{"formula": "Ca6La6ScGa6Al6Hf6SbO48", "sg": "P1", "xc": "r²SCAN", "magnetization M [μB/atom]": 0.00}
{"formula": "Ag2S (silver sulphide)", "sg": "Pn-3m", "xc": "the Bethe-Salpeter equation (on r2SCAN's bands)", "S_1 exciton binding energy (BSE) [eV]": 0.131, "E(S_1) − E(T_1) [meV]": 16.5, "splitting between the lowest singlet and the first non-dark singlet [meV]": 131}
{"formula": "InGaS2", "sg": "P63mc", "xc": "HSE06", "N_v*K* (electrons, HSE06)": 1, "HSE06 conduction-band effective mass in the light-mass direction [m_0]": 0.20, "HSE06 electron effective mass along the heaviest direction [m_0]": 0.24, "minimum vertical separation between the two lowest conduction bands near the CBM (HSE06) [eV]": 0.51, "assured electron complexity factor (HSE06)": 1, "assured conduction-band density of states effective mass at the HSE06 level [m_0]": 0.21}
{"formula": "CsTa3O8", "sg": "R-3c", "xc": "HSE06", "formation enthalpy [eV/atom]": -2.81}
{"formula": "ReB2S4", "sg": "P-1", "xc": "r2SCAN+rVV10", "computed bandgap [eV]": 1.40}
{"formula": "Bi2O3 (bismuth(III) oxide)", "sg": "Iba2", "measured": "Bi2O3 (monoclinic, P21/c): formation enthalpy = -574 kJ/mol (298 K)", "xc": "r2SCAN+rVV10", "formation enthalpy [eV/atom]": -1.33}
{"formula": "WMn2P12", "sg": "C2/c", "xc": "r²SCAN", "ε_s": 26.1}
{"formula": "TlCu2TaTe4", "sg": "C2", "case": "temperature: 600, bands: hse06, carriers: holes, doping: 19", "xc": "r2SCAN's bands fitted to HSE06's (with spin-orbit coupling)", "electronic band gap used (HSE06 hybrid functional, spin-orbit effects included) [eV]": 1.33}
{"formula": "Zn3InAsSe3", "sg": "Pmm2", "case": "temperature: 300", "xc": "r²SCAN", "lattice thermal conductivity along the most conductive direction at 300 K (BTE, r2SCAN) [W m⁻¹ K⁻¹]": 11.23, "isotopically pure average lattice thermal conductivity at 300 K (r2SCAN, BTE) [W m⁻¹ K⁻¹]": 10.92, "4-phonon to total scattering rate ratio for heat-carrying modes (phonon BTE, r2SCAN, 300 K) [%]": 13.7, "mean free path above which phonons carry half of the heat at 300 K (Boltzmann transport, r²SCAN) [nm]": 137.9, "r2SCAN-BTE κ_l ∥ a at 300 K [W m⁻¹ K⁻¹]": 11.00, "κ_ph(300 K) parallel to b from the Peierls–Boltzmann equation at the r²SCAN level [W m⁻¹ K⁻¹]": 11.23}
{"formula": "TmPdSn", "sg": "Pnma", "case": "(201) surface", "xc": "r²SCAN", "surface energy [J m-2]": 1.25}
{"formula": "Cs5TlSc2(BO3)4", "sg": "P-1", "xc": "r²SCAN", "magnetization M [μB/atom]": 0.00}
{"formula": "LiNiO2", "sg": "C2/m", "case": "temperature: 300", "xc": "Boltzmann equation in the hybrid HSE06", "phonon ⟨Γ/ω⟩ at 300 K (HSE06, BTE) [%]": 2.58, "coherence fraction κ_C/κ_L at 300 K (HSE06, BTE) [%]": 2.42}